{"formula": "Zn5CdS6", "sg": "#157", "xc": "SevenNet-0 (machine-learned potential)", "energy of mixing ΔE_mix (reference states: CdS and ZnS, both in space group P63mc) [meV/atom]": 6.881}